r2SCAN+D3(BJ) run on Hf₂N₂BrI (Pmm2, No. 25) finished: computed smallest direct gap = 2.202 eV